Simulation summary

compound  symmetry  theory  hole mass (at 9° from c) [m_e]  hole mass (at 9° from the normal to the bc plane) [m_e]  hole mass (along b) [m_e]
Zn2NiTeO6  C2/c  r2SCAN+U  2.3  9.5  12